Computed values

## MgZn2S2Te (#156)
DFT-PBEsol results
conduction-band effective mass: 0.15 m0

## ordered Al0.75Ga0.25P0.5As0.25Sb0.25 (#25)
PBEsol+D3(BJ)-ATM+SOC results
conduction-band effective mass: 0.27 m0

## MgZn2Al2O6 (R3m)
DFT (r2SCAN) results
conduction-band effective mass: 0.33 m0

## PSF3 (thiophosphoryl fluoride) (#31)
optPBE-vdW results
conduction-band effective mass: 0.65 m0

## KCaIrH6 (potassium calcium iridium hydride) (#216)
DFT (LDA) results
conduction-band effective mass: 0.55 m0

## BaPbF4 (barium lead fluoride) (#123)
hybrid DFT (HSE06) results
conduction-band effective mass: 0.52 m0

## LiCdAlS3 (lithium cadmium aluminum sulfide) (#8)
DFT-PBEsol results
conduction-band effective mass: 0.27 m0

## KRb3Sr4BiAs3 (#107)
DFT (r2SCAN) results
conduction-band effective mass: 0.23 m0

## ZrPb3O8 (zirconium lead oxide) (#21)
DFT-PBEsol results
conduction-band effective mass: 0.26 m0

## Bi3O4Br (#123)
BEEF-vdW results
conduction-band effective mass: 0.28 m0

## HfMo2O8 (hafnium molybdate) (#164)
MVS results
conduction-band effective mass: 0.91 m0

## InAl4Sb5 (Imm2)
DFT (r2SCAN) results
remark: doubtful
conduction-band effective mass: 0.30 m0